Calculated properties

crystal, space group, theory, result, experiment
ZrSnTe, P4/nmm, "the Boltzmann equation for a metal (on r2SCAN's electron-phonon coupling, with PBEsol's spin-orbit correction)", "r2SCAN electron mean free path at room temperature, including any spin-orbit correction 14.0 nm; ρph(300 K) 37.16 μΩ·cm; electrical resistivity of a square nanowire 8 nm wide at room temperature (r2SCAN, with any SOC correction) 73.3 μΩ·cm; r2SCAN Drude scattering time τ of electrons at room temperature, including any SOC correction 35.9 fs; resistivity anisotropy ρ_max/ρ_min (r2SCAN, with any spin-orbit correction) 9.20; electrical resistivity due to phonon scattering at room temperature in the direction of highest conductivity (r²SCAN plus any spin-orbit coupling correction) 26.12 μΩ·cm", -
rock-salt TaC, Fm-3m, "the Boltzmann equation for a metal (on r2SCAN's electron-phonon coupling, with PBEsol's spin-orbit correction)", "r2SCAN electron mean free path at room temperature, including any spin-orbit correction 3.6 nm; ρph(300 K) 19.99 μΩ·cm; electrical resistivity of a square nanowire 8 nm wide at room temperature (r2SCAN, with any SOC correction) 24.6 μΩ·cm; r2SCAN Drude scattering time τ of electrons at room temperature, including any SOC correction 3.5 fs; resistivity anisotropy ρ_max/ρ_min (r2SCAN, with any spin-orbit correction) 1.00; electrical resistivity due to phonon scattering at room temperature in the direction of highest conductivity (r²SCAN plus any spin-orbit coupling correction) 19.99 μΩ·cm", "resistivity = 30 μΩ cm (fcc, 293 K)"
BiZr2O2, No. 139, "the Boltzmann equation for a metal (on r2SCAN's electron-phonon coupling, with PBEsol's spin-orbit correction)", "r2SCAN electron mean free path at room temperature, including any spin-orbit correction 5.8 nm; intrinsic (phonon-limited) resistivity ρe-ph at room temperature (r²SCAN plus SOC correction, if any) 50.66 μΩ·cm; electrical resistivity of a square nanowire 8 nm wide at room temperature (r2SCAN, with any SOC correction) 57.2 μΩ·cm; r2SCAN Drude scattering time τ of electrons at room temperature, including any SOC correction 12.0 fs; electrical resistivity anisotropy ratio (max/min) 3.40; minimum eigenvalue of the electron-phonon resistivity tensor ρe-ph at room temperature 38.74 μΩ·cm", -
Hf2InC MAX phase, P63/mmc, "the Boltzmann equation for a metal (on r2SCAN's electron-phonon coupling, with PBEsol's spin-orbit correction)", "r2SCAN electron mean free path at room temperature, including any spin-orbit correction 15.6 nm; ρph(300 K) 12.99 μΩ·cm; electrical resistivity of a square nanowire 8 nm wide at room temperature (r2SCAN, with any SOC correction) 18.9 μΩ·cm; r2SCAN Drude scattering time τ of electrons at room temperature, including any SOC correction 22.3 fs; resistivity anisotropy ρ_max/ρ_min (r2SCAN, with any spin-orbit correction) 5.84; electrical resistivity due to phonon scattering at room temperature in the direction of highest conductivity (r²SCAN plus any spin-orbit coupling correction) 9.40 μΩ·cm", "resistivity = 55 μΩ cm (211 MAX phase, 300 K)"
Sc2BC2, No. 139, "phonons alone in r2SCAN, at 300 K", "r2SCAN electron mean free path at room temperature, including any spin-orbit correction 8.1 nm; intrinsic (phonon-limited) resistivity ρe-ph at room temperature (r²SCAN plus SOC correction, if any) 19.99 μΩ·cm", -
hexagonal Pd2Si, -, "phonons alone in r2SCAN, at 300 K", "r2SCAN electron mean free path at room temperature, including any spin-orbit correction 9.1 nm; ρph(300 K) 21.90 μΩ·cm", "resistivity = 30 μΩ cm (single crystal, high-purity bulk)"
Hf2InP, No. 194, "the Boltzmann equation for a metal (on r2SCAN's electron-phonon coupling, with PBEsol's spin-orbit correction)", "r2SCAN electron mean free path at room temperature, including any spin-orbit correction 9.9 nm; intrinsic (phonon-limited) resistivity ρe-ph at room temperature (r²SCAN plus SOC correction, if any) 31.02 μΩ·cm; electrical resistivity of a square nanowire 8 nm wide at room temperature (r2SCAN, with any SOC correction) 37.1 μΩ·cm; electron mean free time in the Drude model at room temperature 17.3 fs; resistivity anisotropy ρ_max/ρ_min (r2SCAN, with any spin-orbit correction) 1.59; electrical resistivity due to phonon scattering at room temperature in the direction of highest conductivity (r²SCAN plus any spin-orbit coupling correction) 23.38 μΩ·cm", -
LaNi2Si2, No. 139, "phonons alone in r2SCAN, at 300 K", "r2SCAN electron mean free path at room temperature, including any spin-orbit correction 5.3 nm; intrinsic (phonon-limited) resistivity ρe-ph at room temperature (r²SCAN plus SOC correction, if any) 26.47 μΩ·cm", -
Ba5O4, No. 87, "phonons alone in r2SCAN, at 300 K", "r2SCAN electron mean free path at room temperature, including any spin-orbit correction 5.1 nm; intrinsic (phonon-limited) resistivity ρe-ph at room temperature (r²SCAN plus SOC correction, if any) 56.63 μΩ·cm", -
rock-salt ScSb, -, "the Boltzmann equation for a metal (on r2SCAN's electron-phonon coupling, with PBEsol's spin-orbit correction)", "r2SCAN electron mean free path at room temperature, including any spin-orbit correction 28.2 nm; intrinsic (phonon-limited) resistivity ρe-ph at room temperature (r²SCAN plus SOC correction, if any) 17.90 μΩ·cm; electrical resistivity of a square nanowire 8 nm wide at room temperature (r2SCAN, with any SOC correction) 65.5 μΩ·cm; electron mean free time in the Drude model at room temperature 41.0 fs; resistivity anisotropy ρ_max/ρ_min (r2SCAN, with any spin-orbit correction) 1.00; electrical resistivity due to phonon scattering at room temperature in the direction of highest conductivity (r²SCAN plus any spin-orbit coupling correction) 17.90 μΩ·cm", -
Sc5SbSe5, No. 12, "the Boltzmann equation for a metal (on r2SCAN's electron-phonon coupling, with PBEsol's spin-orbit correction)", "r2SCAN electron mean free path at room temperature, including any spin-orbit correction 6.8 nm; intrinsic (phonon-limited) resistivity ρe-ph at room temperature (r²SCAN plus SOC correction, if any) 35.82 μΩ·cm; electrical resistivity of a square nanowire 8 nm wide at room temperature (r2SCAN, with any SOC correction) 46.6 μΩ·cm; electron mean free time in the Drude model at room temperature 12.5 fs; resistivity anisotropy ρ_max/ρ_min (r2SCAN, with any spin-orbit correction) 1.38; electrical resistivity due to phonon scattering at room temperature in the direction of highest conductivity (r²SCAN plus any spin-orbit coupling correction) 31.96 μΩ·cm", -
ScZrN2, No. 123, "phonons alone in r2SCAN, at 300 K", "r2SCAN electron mean free path at room temperature, including any spin-orbit correction 10.7 nm; intrinsic (phonon-limited) resistivity ρe-ph at room temperature (r²SCAN plus SOC correction, if any) 10.69 μΩ·cm", -